DFT results

crystal; system; functional; remark; desorption energy of the gaseous product [eV]
hydroxylated α-quartz SiO2(0001) surface with a geminal silanol density of 9.7 OH/nm²; etch step (*O)2SiF2 + HF(g) + H2O(g) → (*O)SiF3 + *OH + H2O(g) (HF breaking the Si-O back bond, with H2O as the proton's relay), surface area of 1.44 nm² per cell; HSE06-D3(BJ)//r2SCAN+rVV10; "not checked against measurements; a better way to the gas may need less"; 0.60